Computed values

Hf2ZnNi3Al2 (P3m1) was studied in r2SCAN, where its density of states within about 0.2 eV of the Fermi level equals 0.459 states/eV per atom.

FeRh3 (P63/mmc) was studied in PBEsol (remark: not the ground state), where its density of states within about 0.2 eV of the Fermi level equals 1.307 states/eV per atom, its spin polarisation near the Fermi level equals 50.62 % and its largest spin moment on one atom equals 2.796 μB.

Within LDA, Ta2CoB2 (Immm) is found to have a density of states within about 0.2 eV of the Fermi level of 0.562 states/eV per atom.

Co4Rh5Zn (P4/mmm) was studied in r2SCAN, where its density of states within about 0.2 eV of the Fermi level equals 0.774 states/eV per atom, its spin polarisation near the Fermi level equals -40.20 % and its largest spin moment on one atom equals 2.133 μB.

Within PBEsol, Ru3NiAl4 (Cmmm) (+1.6% uniaxial strain along [001], other dimensions held) is found to have a density of states within about 0.2 eV of the Fermi level of 0.539 states/eV per atom, an energy relative to the unstrained cell of 3.079 meV/atom and a uniaxial stress, positive in tension of 4.896 GPa.

NbS (P-6m2) (+2.25% biaxial strain in the (0001) plane, other dimensions held) was studied in PBEsol, where its density of states within about 0.2 eV of the Fermi level equals 0.643 states/eV per atom, its mean Fermi velocity equals 5.455 10⁵ m/s, its energy relative to the unstrained cell equals 19.10 meV/atom and its mean in-plane stress, positive in tension equals 8.526 GPa.

Within mBEEF, Co3Ni4 (C2/m) is found to have a density of states within about 0.2 eV of the Fermi level of 0.747 states/eV per atom, a spin polarisation near the Fermi level of -61.73 % and a largest spin moment on one atom of 1.965 μB.

V4Mo3 (R-3m) was studied in AM05, where its density of states within about 0.2 eV of the Fermi level equals 0.911 states/eV per atom.

Within HSE06+D3(BJ), WV2S4Se2 (P3m1) is found to have a density of states within about 0.2 eV of the Fermi level of 0.050 states/eV per atom, a spin polarisation near the Fermi level of 19.98 % and a largest spin moment on one atom of 1.177 μB.

ZrZnInAl (Pmmm) was studied in r2SCAN, where its density of states within about 0.2 eV of the Fermi level equals 0.240 states/eV per atom, its mean Fermi velocity equals 8.577 10⁵ m/s, its shear modulus (Hill average) equals 68.94 GPa, its Young's modulus (Hill average) equals 169.5 GPa, its Poisson's ratio (Hill average) equals 0.229 and its longitudinal speed of sound in a polycrystal equals 5.383 km/s.

Hf6NO (R-3) was studied in AM05, where its density of states within about 0.2 eV of the Fermi level equals 0.496 states/eV per atom.

Within optB88-vdW, IrCo2RuSi4 (Pmmm) is found to have a density of states within about 0.2 eV of the Fermi level of 0.459 states/eV per atom.